First-principles data

r²SCAN ΔSCF on r²SCAN+rVV10 geometries predicts that a Si atom (bonded to 3 H and N, and to O and Hf of the surface) of intact adsorbed trisilylamine on pristine (001) facet of m-HfO2 (0.95 nm⁻² coverage) (remark: its lab check passed, but had no case like this; the surface is metastable, as it has a lower form; at best metastable, as a reacted form is lower; a bond of the surface opens) has a Si 2p3/2 binding energy (referenced to the vacuum level of the adsorbate-free surface, calibrated to one measured line) of 107.28 eV.

HSE06 ΔSCF on r²SCAN+rVV10 geometries predicts that a surface Si atom (bonded to H and 3 Si; 0.9 Å below the adsorbate-free surface's top heavy atom) beside reacted SOCl2 (split into ClOS (on Si) and Cl (on Si)) on H/Si(111) (1 ML, one H on each top Si) (0.87 nm⁻² coverage) (remark: its lab check passed, but had no case like this; other products may be lower) has a Si 2p3/2 binding energy (referenced to the vacuum level of the adsorbate-free surface, calibrated to one measured line) of 104.15 eV and a Si 2p3/2 binding energy shift relative to the substrate peak of 0.09 eV.

HSE06 ΔSCF on r²SCAN+rVV10 geometries predicts that a Si atom (bonded to 2 N and 2 C) of intact adsorbed SiMe2(NMe2)2 on (101)-oriented α-cristobalite SiO2 with 4.9 × 10¹⁴ surface F atoms/cm² (0.61 nm⁻² coverage) (remark: its lab check passed, but had no case like this) has a Si 2p3/2 binding energy (referenced to the vacuum level of the adsorbate-free surface, calibrated to one measured line) of 107.39 eV and a Si 2p3/2 binding energy shift relative to the substrate peak of -2.45 eV.

r²SCAN ΔSCF on r²SCAN+rVV10 geometries predicts that a surface Si atom (bonded to 3 N, and to F of the adsorbate; 0.2 Å below the adsorbate-free surface's top heavy atom; one of 2 alike) beside reacted XeF2 (split into Xe (on Si) and 2 × F (on Si)) on bare (0001)-oriented β-Si3N4 surface (0.67 nm⁻² coverage) (remark: its lab check passed, but had no case like this; the surface is metastable, as it has a lower form; other products may be lower; functionals disagree widely) has a Si 2p3/2 binding energy (referenced to the vacuum level of the adsorbate-free surface, calibrated to one measured line) of 107.07 eV, a Si 2p3/2 binding energy shift relative to the substrate peak of 0.27 eV, an initial-state contribution to the Si 2p3/2 core-level shift relative to the substrate peak of 0.39 eV and a final-state (screening) contribution to the Si 2p3/2 binding energy shift from the substrate line of -0.12 eV.

HSE06 ΔSCF on r²SCAN+rVV10 geometries gives a surface Si atom (bonded to 3 Ge, and to W of the adsorbate; 0.1 Å below the adsorbate-free surface's top heavy atom) beside the adsorbed product of the step Si-H* + WF6 → Si-WF5* + HF on Si0.5Ge0.5(100)-(2×1), with one H on each dimer atom (coverage 0.82 per nm²) (remark: its lab check passed, but had no case like this; one random arrangement of the alloy; the product may have lower forms; less sure, as electrons probably drifted into a level that the hole pulls down) a Si 2p3/2 binding energy (referenced to the vacuum level of the adsorbate-free surface, calibrated to one measured line) of 104.19 eV and a Si 2p3/2 binding energy shift relative to the substrate peak of 0.19 eV.